formula; theory; remark; result
one Si atom on suspended monolayer hexagonal BN with a single B vacancy, its 3 rim atoms substituted with O; transition-state theory on r2SCAN+rVV10; "not checked against measurements; bonds of the sheet break open; the atom probably desorbs more easily than it passes; rough, by a factor of ten or more; no tunnelling"; "lg(k_cross/s⁻¹) for the barrier through the sheet (from the landing site, 25 °C) -23.3; lg A for crossing the sheet from the landing state, 25 °C, A in s⁻¹ 12.4; lg(k_cross/s⁻¹) for the barrier through the sheet (from the landing site, 400 °C) -3.4; lg A for crossing the sheet from the landing state, 400 °C, A in s⁻¹ 12.4"
one B atom on free-standing monolayer 1H-WS2 with two S vacancies, one in each face and as close as they can be; transition-state theory on rev-vdW-DF2 on r2SCAN+rVV10 geometries; "not checked against measurements; bonds of the sheet break open; only between two bound sites, not for getting free; leaving the opening costs more; rough, by a factor of ten or more; no tunnelling"; "lg(k_cross/s⁻¹) for the barrier through the sheet (from the landing site, 25 °C) -0.7; lg(k_cross/s⁻¹) for the barrier through the sheet (from the landing site, 400 °C) 6.9"
system of one Ar atom and an unsupported 1H-WSe2 monolayer with one vacant Se site in its upper face; transition-state theory on RPBE-D3(0) on r2SCAN+rVV10 geometries; "not checked against measurements; bonds of the sheet break open; new bonds form within the sheet; rough, by a factor of ten or more; no tunnelling"; "log10 of the permeation rate per pore in s⁻¹ from the gas at 1 bar and 25 °C -151.4; log10 of the permeation rate per pore in s⁻¹ from the gas at 1 bar and 400 °C -63.7"
system of one He atom and an unsupported 1H-WSe2 monolayer with one vacant Se site in its upper face; transition-state theory on rev-vdW-DF2 on r2SCAN+rVV10 geometries; "not checked against measurements; rough, by a factor of ten or more; no tunnelling"; "log10 of the permeation rate per pore in s⁻¹ from the gas at 1 bar and 25 °C -78.3; log10 of the permeation rate per pore in s⁻¹ from the gas at 1 bar and 400 °C -31.0"
one Br atom on a free-standing trigonal-prismatic (1H) WS2 monolayer with one missing S in each face at the closest possible spacing; transition-state theory on HSE06-D3(BJ) on r2SCAN+rVV10 geometries; "not checked against measurements; bonds of the sheet break open; new bonds form within the sheet; an electronic state is unsure; the atom probably desorbs more easily than it passes; rough, by a factor of ten or more; no tunnelling"; "lg(k_cross/s⁻¹) for the barrier through the sheet (from the landing site, 25 °C) -61.8; lg(k_cross/s⁻¹) for the barrier through the sheet (from the landing site, 400 °C) -20.5"